| Crystal | System | Method | Remark | Volume per cation site (at the transition state) [Å³] | Calculated band gap (at the transition state) [eV] |
|---|---|---|---|---|---|
| ZrO₂ (polar orthorhombic Pca2₁) doped with Nd on 6.25% of the cation sublattice and charge-balanced by vacancies on 1.56% of O sites | (001) film, 0% biaxial strain, Zr₃₀Nd₂O₆₃ SQS cell, homogeneous polarization switching with polar and spacer layers interchanged | r2SCAN+rVV10 | 4f levels left out | 34.52 | 3.96 |